Simulation summary

gaseous H2S2⁺, doublet, cation of: disulfane by ωB97X-D3(BJ) => S–H bond length 1.351 Å, d(S–S) 1.975 Å